Bis(ethylbenzene)molybdenum adsorbed on a full inhibitor layer of aniline (bound by aniline → C6H6N* + ½ H2; 2.6 per nm²), less one molecule per cell, on bare Mo(110) (1.54 nm² cell, gas at 10 Pa) was studied in transition-state theory on r²SCAN+rVV10 (remark: not checked against measurements; a structure isn't fully relaxed; with estimated vibrations), where its log10(equilibrium coverage) of the molecularly adsorbed species at 250 °C, as a fraction of sites and with reactions neglected equals 0.0.
Within r²SCAN+rVV10, B2H6 on clean α-Al2O3(0001) (non-dissociative adsorption, θ = 0.73 nm⁻²) is found to have an adsorption-induced deformation energy of the surface of 0.11 eV, a ΔE_def of the adsorbate of 0.06 eV, an interaction term of the adsorption energy, with adsorbate and surface in their deformed geometries of -0.83 eV and a nonlocal dispersion contribution to the adsorption energy of -0.21 eV.
Within hybrid DFT (HSE06), a Va_Ga center in 3C-GaP (charge 0, spin 3/2, about Td symmetry, nucleus: Ga with 4 P at 2.36 Å, 5.95 Å from the atom with the most spin, mean of 12 alike) is found to have a N↑ − N↓ in the atom's Voronoi cell of 0.000 electrons.
Hf0.5Zr0.5O2:Sr (6.25 cat%) in the monoclinic P21/c phase with compensating V_O on 3.12% of sites (polar-phase (001) in-plane lattice, ε∥ = 0%, this phase in its lowest-energy epitaxial orientation, single quasirandom Hf15Zr15Sr2O62 supercell) was studied in r²SCAN+rVV10 (remark: not checked against measurements), where its pseudocubic short-axis length equals 5.046 Å, its second-longest pseudocubic lattice parameter equals 5.275 Å and its length of the longest pseudocubic cell edge equals 5.285 Å.
Within r²SCAN+rVV10, a C atom (bonded to 3 H and O; C-O 1.43 Å; one of 2 alike) of intact adsorbed Hf(OMe)4 on amorphous SiO2 with 4.1 Si-CH3 groups/nm² (coverage = 0.69/nm2) (remark: one small patch, and a learned potential made the glass) is found to have a d(C–H) of 1.09 Å and a z − z(top heavy atom of the adsorbate-free surface) of -1.6 Å.
Within HISS + transition-state theory with r²SCAN prefactors, interstitial H in non-crystalline In-Ga oxide of metal ratio In:Ga = 2:1 (number of atoms: 180, sample index: 6) (remark: a learned potential made the glass; the activation energy is too high, to judge by measurements) is found to have a log D (base 10, D in cm²/s) for the +1 charge state at 100 °C of -21.7, a log D (base 10, D in cm²/s) for the +1 charge state at 200 °C of -17.4, a log D (base 10, D in cm²/s) for the +1 charge state at 300 °C of -14.5 and a log D (base 10, D in cm²/s) for the +1 charge state at 400 °C of -12.5.
The reaction Hf(NMe2)4 → Hf(NMe2)3* + NMe2* (Hf(NMe2)4 = tetrakis(dimethylamido)hafnium) on bare TiN(100) (1.16 nm² cell) was studied in r²SCAN+rVV10 (remark: crowded by its periodic images), where its Bader charge of the reacting Ti atom at the transition state equals 1.86 e, its Bader charge of the reacting Hf atom at the transition state equals 2.21 e and its Bader charge of the reacting N atom at the transition state equals -1.20 e.
Within PBE0-D3(BJ)//ωB97X-D3(BJ), the process e⁻ + SO2(OH) → SO2 + OH⁻ (dissociative attachment, gas phase) (remark: not checked against measurements) is found to have a thermochemical reaction threshold ΔE(0 K) of -0.22 eV.
monoclinic P21/c ZrO2 co-doped with Gd (6.25%) and Ta (6.25%) on the cation sublattice (0 GPa, Zr28Gd2Ta2O64 quasirandom supercell, single configuration) was studied in r²SCAN+rVV10, where its β equals 99.0 deg and its volume/cation equals 35.21 Å³.
the reaction Ru(acac)2(CO)2(g) + 1/3 CH3CH(CH3)OH(g) → Ru(s) + Hacac(g) + 1/3 CH3C(CH3)O(g) + 10/3 CH2CO(g) + 1/3 CO2(g) (Hacac: acetylacetone (enol), acac: acetylacetonate) was studied in CCSD(T) with measured sublimation enthalpies, where its reaction enthalpy at 298 K equals 4.62 eV.
Within r²SCAN+rVV10, layered hexagonal (held flat) GaN with Ca on 8.33% of the cation sites and Ta on 4.17% of the cation sites (stress-free, one quasi-random Ga42Ca4Ta2N48 cell) is found to have an average Bader charge of Ga of 1.69 e, an average Bader charge of Ca of 1.43 e, an average Bader charge of Ta of 2.54 e and an average Bader charge of N of -1.70 e.
Si on N's site next to a vacancy of N in β-Si3N4 [P63/m] (charge +2, on the N site with 3 Si at 1.73 to 1.74 Å and the N site with 3 Si at 1.73 Å) was studied in DFT (r2SCAN) (remark: such values missed their lab check; the frozen core may make Si's shifts 10 to 20% too large), where its initial-state shift in Si 2p core-electron binding energy (ΔCEBE) from its perfect-crystal value, for a single atom 3.4 Å from the defect center equals 1.29 eV and its initial-state shift in Si 2p core-electron binding energy (ΔCEBE) from its perfect-crystal value, for a single atom 3.7 Å from the defect center equals 1.40 eV.
gaseous AlF (name: aluminium monofluoride) was studied in ωB97M-V//ωB97X-D3(BJ), where its Al 3s character of the vertically ionized orbital equals 78 %, its F 2p character of the vertically ionized orbital equals 10 %, its Al 3p character of the vertically ionized orbital equals 8 % and its √⟨r²⟩ of the orbital emptied upon vertical ionization equals 1.6 Å.
An O atom (bonded to 2 Ga and 1 Zn; 3.11 Å from the defect) at interstitial H (charge -1; as a hydroxyl; nearest metals Ga at 2.4 Å, Zn at 2.5 Å, Ga at 2.5 Å, Zn at 2.7 Å and Zn at 2.8 Å) in amorphous phase of InGaZnO4 (3 K/ps quench) was studied in DFT (r2SCAN) (remark: such values missed their lab check; a learned potential made the glass; it may ionize in a larger cell; metals trap two of the electrons, and in HSE06 such forms are almost never as stable as charge +1; includes a lasting rearrangement of the glass), where its C_Q(¹⁷O) equals 4.91 MHz and its EFG tensor asymmetry equals 0.24.
oxygen vacancy in TiN(001)/monoclinic HfO2(010)/TiN(001) capacitor stack with 7.5 nm⁻² of additional oxygen (within the monoclinic HfO2 layer, d = 4.6 Å from the electrode's outermost plane, interface 1, 4 Hf neighbours, 9.4×10¹³ cm^-2) was studied in hybrid DFT (HSE06) (remark: one site in one model; only metastable here; not checked against measurements), where its E_form (EF = electrode Fermi level, μ referenced to molecular O2) equals 6.02 eV, its energy of O uptake by the electrode from this site onto an interior N site, the N relocating towards or into the interface (negative when downhill) equals 5.44 eV, its oxygen scavenging energy of this site, with the O filling an existing N vacancy of the electrode (negative = favorable) equals 1.27 eV and its energy to move O from this site to the nearer interface (negative if favorable) equals 3.75 eV.
tetragonal Nb5Ge3 (r2SCAN-optimized geometry) was studied in HSE06 + Boltzmann transport with a constant mean free path (remark: not checked against measurements), where its [ρ(B) − ρ(0)]/ρ(0) (orbital, B ⊥ J, mean of three axes, Bλ = 100 T nm) equals 4.5 %, its [ρ(B) − ρ(0)]/ρ(0) (orbital, B ⊥ J, mean of three axes, Bλ = 1000 T nm) equals 70 %, its orbital LMR at B × MFP = 100 T nm (mean of three axes) equals 1.9 % and its orbital LMR at B × MFP = 1000 T nm (mean of three axes) equals 24 %.